With HSE06, we obtain for In4 O8 Sn1 in No. 12 a calculated widest DOS gap near the Fermi level E_F of 2.716 eV and a calculated ε(lowest unoccupied) − ε(highest occupied) of 2.716 eV.

With HSE06, we obtain for S1 Sc2 in No. 194 a DOS within ~0.2 eV of E_F of 1.212 states/eV per atom.

Calculations on a substitutional S impurity at the P site (site 3 of 4) in Al3 As3 In4 P4 in No. 8 (1 out of 12) with HSE06 yield a calculated widest DOS gap near the Fermi level E_F of 1.188 eV and a calculated ε(lowest unoccupied) − ε(highest occupied) of 0.000 eV.

With r2SCAN, we obtain for Hg1 Pb2 S3(100) in No. 12 (18.0 Å thin film) an EA of 3.84 eV.

Calculations on Ba1 Sn3 in No. 139 with WC yield a DOS within ~0.4 eV of E_F of 0.491 states/eV per atom.

With r2SCAN, we obtain for a neutral missing Cs atom in C2 Cs1 Pt1 Rb1 in No. 156 (supercell size: 30 atoms) a cell spin magnetic moment of 1 μB and a largest atomic spin magnetic moment of 0.094 μB.

With TASK, we obtain for I substituting for Br in a sheet of C3NH5Br (25% I) (remark: doubtful) an EA of 2.56 eV.

Calculations on neutral antisite Hg on the I sublattice in Cu2 Hg1 I4 in No. 111 (28-atom cell, μ_i = μ_i(pure element)) with GAM (remark: doubtful: it includes the strain energy of another functional's geometry) yield a formation enthalpy of 1.51 eV.

With HSE06, we obtain for F6 K1 Mn1 in No. 166 a calculated band gap of 0.00 eV.

With MS-PBEl, we obtain for Ga2 Se1 Si1 in No. 122 (remark: doubtful) an electron effective mass m* of 0.09 m0.

With rVV10, we obtain for a substitutional P impurity at the Se site (site 3 of 3) in Hf3 S7 Se3 Sn2 in No. 156 (1 out of 9) (remark: doubtful: the moment doesn't fit the electron count, so bands are partly filled on this k-mesh) a cell spin magnetic moment of 0.750 μB and a largest atomic spin magnetic moment of 0.140 μB.

Calculations on the (001) surface of RuAl12 in Im-3 (7.5 Å film) with r2SCAN+rVV10 yield an electron work function of 3.98 eV.